Calculated properties

When AlF3* on Mo(111) is calculated with rev-vdW-DF2, the shortest adsorbate-to-substrate Al–Mo bond distance is 2.69 angstrom, the shortest adsorbate-to-substrate F–Mo bond distance is 2.22 angstrom and the adsorbate Al–F bond length is 1.77 angstrom.